DFT results

HSE06 gives AuIn₃Zr₄ (space group P4/mmm, No. 123) (remark: doubtful: it includes the strain energy of another functional's geometry) a ΔEf of -0.44 eV/atom.